Task: estimate the r2SCAN+rVV10 result for the cesium potassium cadmium antimonide CsKCd2Sb2 (P-3m1).
Answer: band gap pressure coefficient 124 meV/GPa, calculated band gap volume deformation potential -2.52 eV, calculated rate of change of the minimum vertical gap with the natural logarithm of volume -2.52 eV and bulk modulus of elasticity 20.3 GPa

Task: estimate the r2SCAN+U+rVV10 result for the aluminum titanium bromide Al2TiBr8 (Pnnm).
Answer: band gap pressure coefficient -68.1 meV/GPa, calculated band gap volume deformation potential 0.68 eV, calculated rate of change of the minimum vertical gap with the natural logarithm of volume 0.64 eV, relative change in magnetic moment per unit volumetric strain, (dM/M)/(dV/V) 0.01 and bulk modulus of elasticity 10.0 GPa

Task: estimate the r²SCAN result for huntite-type YSc3B4O12.
Answer: band gap pressure coefficient 27.0 meV/GPa, calculated band gap volume deformation potential -4.30 eV, calculated rate of change of the minimum vertical gap with the natural logarithm of volume -5.40 eV and bulk modulus of elasticity 159 GPa

Task: estimate the r2SCAN+U result for the strontium titanium molybdenum oxide Sr3Ti2MoO9 (C2/m).
Answer: band gap pressure coefficient -11.6 meV/GPa, calculated band gap volume deformation potential 2.15 eV, calculated rate of change of the minimum vertical gap with the natural logarithm of volume 1.80 eV, relative change in magnetic moment per unit volumetric strain, (dM/M)/(dV/V) 0.43 and bulk modulus of elasticity 185 GPa

Task: estimate the r2SCAN+rVV10 result for C10H10Cl2N2 (P-1).
Answer: band gap pressure coefficient -108 meV/GPa, calculated band gap volume deformation potential 1.11 eV, calculated rate of change of the minimum vertical gap with the natural logarithm of volume 1.06 eV and bulk modulus of elasticity 10.3 GPa

Q: What does r²SCAN give for BaCu2As2O8 (P-1)?
A: The band gap pressure coefficient is 1.2 meV/GPa, the calculated band gap volume deformation potential is -0.05 eV, the calculated rate of change of the minimum vertical gap with the natural logarithm of volume is -0.09 eV, the relative change in magnetic moment per unit volumetric strain, (dM/M)/(dV/V) is 0.04 and the bulk modulus of elasticity is 45.9 GPa.

Q: What does r2SCAN+rVV10 give for C26H32N2 (P-1)?
A: The band gap pressure coefficient is -47.1 meV/GPa, the calculated band gap volume deformation potential is 0.58 eV, the calculated rate of change of the minimum vertical gap with the natural logarithm of volume is 0.34 eV and the bulk modulus of elasticity is 12.3 GPa.

Task: estimate the r²SCAN result for the bismuth rhodium fluoride BiRhF6 (R-3).
Answer: band gap pressure coefficient 14.9 meV/GPa, calculated band gap volume deformation potential -0.36 eV, calculated rate of change of the minimum vertical gap with the natural logarithm of volume -1.10 eV and bulk modulus of elasticity 24.4 GPa

Q: What does r2SCAN+rVV10 give for BaCsPS4 (Pnma)?
A: The band gap pressure coefficient is -56.7 meV/GPa, the calculated band gap volume deformation potential is 1.47 eV, the calculated rate of change of the minimum vertical gap with the natural logarithm of volume is 1.44 eV and the bulk modulus of elasticity is 25.9 GPa.

Q: What does r²SCAN give for SmSF (P4/nmm) (remark: 4f levels left out)?
A: The band gap pressure coefficient is -22.3 meV/GPa, the calculated band gap volume deformation potential is 2.49 eV, the calculated rate of change of the minimum vertical gap with the natural logarithm of volume is 2.49 eV and the bulk modulus of elasticity is 112 GPa.

Q: What does r2SCAN+U give for Na5V3F14 (Cccm)?
A: The band gap pressure coefficient is -5.2 meV/GPa, the calculated band gap volume deformation potential is 0.24 eV, the calculated rate of change of the minimum vertical gap with the natural logarithm of volume is 0.24 eV, the relative change in magnetic moment per unit volumetric strain, (dM/M)/(dV/V) is 0.02 and the bulk modulus of elasticity is 46.9 GPa.

Task: estimate the r2SCAN+rVV10 result for EuCsSiS4 (P2_12_12_1).
Answer: band gap pressure coefficient -45.3 meV/GPa, calculated band gap volume deformation potential 1.08 eV, calculated rate of change of the minimum vertical gap with the natural logarithm of volume 1.00 eV, relative change in magnetic moment per unit volumetric strain, (dM/M)/(dV/V) 0.10 and bulk modulus of elasticity 23.8 GPa